First-principles data

formula, space group, system, method, remark, result
dicalcium cuprate, Immm, "Y substituting for Ca (Y(Ca)), dopant: Y, 25%", PBEsol+U, -, density of states within about 0.4 eV of the Fermi level 0.220 states/eV per atom
Ti2PdZn, F-43m, "Ga substituting for Zn (Ga(Zn)), 1/8 substitution", r2SCAN meta-GGA, -, density of states within about 0.4 eV of the Fermi level 0.723 states/eV per atom; spin polarisation near the Fermi level 55.14 %; net spin moment of the cell 19.78 μB; largest spin moment on one atom 1.298 μB
TaW3S3Se5, Pm, "neutral vacant S site (Va(S)) (site 1 of 3), supercell size: 24 atoms", DFT-LDA, -, density of states within about 0.4 eV of the Fermi level 0.204 states/eV per atom
In5NAs4, Imm2, -, BLYP, -, density of states within about 0.4 eV of the Fermi level 0.059 states/eV per atom
Ge2BiGaTe5, R3m, "Al substituting for Ge (Al(Ge)) (site 1 of 2), dopant: Al, 12.5%", TASK, -, density of states within about 0.4 eV of the Fermi level 0.262 states/eV per atom
rubidium hexachlorotechnetate, Fm-3m, "neutral vacant Cl site (Va(Cl)), supercell size: 36 atoms", GGA-PBEsol, -, density of states within about 0.4 eV of the Fermi level 0.862 states/eV per atom
PdCuF6, R-3, "Ni substituting for Cu (Ni(Cu)), 1/4 substitution", r2SCAN meta-GGA, -, density of states within about 0.4 eV of the Fermi level 0.224 states/eV per atom; spin polarisation near the Fermi level -99.80 %; net spin moment of the cell 5 μB; largest spin moment on one atom 1.716 μB
Ba5La3S8, R-3m, -, HSE06 hybrid DFT, -, density of states within about 0.4 eV of the Fermi level 0.279 states/eV per atom
Ti3AgAl4, P2/m, -, HSEsol, -, density of states within about 0.4 eV of the Fermi level 0.522 states/eV per atom
GeSiC3, Cm, "neutral Ge antisite on the Si site (Ge(Si)), supercell size: 50 atoms", HSE06 hybrid DFT, -, density of states within about 0.4 eV of the Fermi level 0.059 states/eV per atom
Ba2Mg4Sn3Sb, P-4m2, "neutral Ar interstitial (Ar(i)), supercell size: 30 atoms", GGA-PBEsol, doubtful, density of states within about 0.4 eV of the Fermi level 0.247 states/eV per atom
Sr2InRh3Sn4, P-4m2, "neutral vacant Sn site (Va(Sn)) (site 2 of 3), supercell size: 30 atoms", r2SCAN+SOC, -, density of states within about 0.4 eV of the Fermi level 0.590 states/eV per atom
BaSrMgIn, F-43m, "Ag substituting for Mg, 1 in 8", r2SCAN+SOC, -, density of states within about 0.4 eV of the Fermi level 0.747 states/eV per atom
YScCSe, P63mc, -, GGA-PBEsol, -, density of states within about 0.4 eV of the Fermi level 0.116 states/eV per atom
Pd14CuBi, Amm2, "neutral Cu antisite on the Pd site (Cu(Pd)) (site 2 of 7), supercell size: 32 atoms", HSE06 hybrid DFT, -, density of states within about 0.4 eV of the Fermi level 0.856 states/eV per atom
YRh4Ga6, P-6m2, "Pt substituting for Rh (Pt(Rh)) (9-fold site), 1/12 substitution", SCAN+rVV10, -, density of states within about 0.4 eV of the Fermi level 0.361 states/eV per atom
tetragonal yttrium disilicide, -, "Sr substituting for Y (Sr(Y)), 1/10 substitution", HSE06 hybrid DFT, -, density of states within about 0.4 eV of the Fermi level 0.359 states/eV per atom
Ru4Ir5, I4/mmm, -, GGA-PBEsol, -, density of states within about 0.4 eV of the Fermi level 0.915 states/eV per atom
Ti4SnN2O, P-6m2, "neutral N interstitial, 32-atom cell", DFT-LDA, -, density of states within about 0.4 eV of the Fermi level 0.488 states/eV per atom
TaNbIn, I4mm, "neutral Nb antisite on the Ta site (Nb(Ta)), supercell size: 27 atoms", r2SCAN+SOC, -, density of states within about 0.4 eV of the Fermi level 0.752 states/eV per atom
Y6PdCu5, Cmmm, "Pt substituting for Cu (Pt(Cu)) (site 2 of 3), 1/15 substitution", GGA-PBEsol, -, density of states within about 0.4 eV of the Fermi level 0.686 states/eV per atom
Ca2RhNiGe2, P-4m2, "Ag substituting for Rh (Ag(Rh)), 1/4 substitution", r2SCAN meta-GGA, -, density of states within about 0.4 eV of the Fermi level 0.680 states/eV per atom
CrIn2Se4, Imma, -, HSE06 hybrid DFT, -, density of states within about 0.4 eV of the Fermi level 0.148 states/eV per atom; spin polarisation near the Fermi level 39.98 %; largest spin moment on one atom 3.640 μB
Hf3VC4, Pm-3m, -, HSE03, -, density of states within about 0.4 eV of the Fermi level 0.262 states/eV per atom
IrAgCu6, P4/mmm, "neutral Cu antisite on the Ag site (Cu(Ag)), supercell size: 32 atoms", GAM, -, density of states within about 0.4 eV of the Fermi level 0.541 states/eV per atom
L12 Ni3Fe, -, "Rh substituting for Fe (Rh(Fe)), 1/8 substitution", r2SCAN+rVV10, -, density of states within about 0.4 eV of the Fermi level 0.699 states/eV per atom; spin polarisation near the Fermi level -63.59 %; net spin moment of the cell 40.45 μB; largest spin moment on one atom 3.226 μB
diiron silicide, P-3m1, "Sb substituting for Si (Sb(Si)), dopant: Sb, 16.7%", GGA-PBEsol, -, density of states within about 0.4 eV of the Fermi level 0.722 states/eV per atom; spin polarisation near the Fermi level 17.82 %; net spin moment of the cell 13.14 μB; largest spin moment on one atom 2.621 μB
Hf4BN2, Cmcm, "P substituting for N (P(N)), 1/12 substitution", DFT-LDA, -, density of states within about 0.4 eV of the Fermi level 0.404 states/eV per atom
CuAl2-type AgIn2, -, -, HSE03, -, density of states within about 0.4 eV of the Fermi level 0.357 states/eV per atom
TaW2, I4/mmm, "neutral N interstitial, 27-atom cell", optB88-vdW, -, density of states within about 0.4 eV of the Fermi level 0.387 states/eV per atom
VRh2Pt, Ama2, "neutral Rh vacancy (next to 2 Pt, 6 Rh and 4 V), 32-atom cell", vdW-DF3-opt2, -, density of states within about 0.4 eV of the Fermi level 0.854 states/eV per atom
Zr2AuAg, P4/mmm, "neutral C interstitial (C(i)), supercell size: 32 atoms", GGA-PBEsol, -, density of states within about 0.4 eV of the Fermi level 0.936 states/eV per atom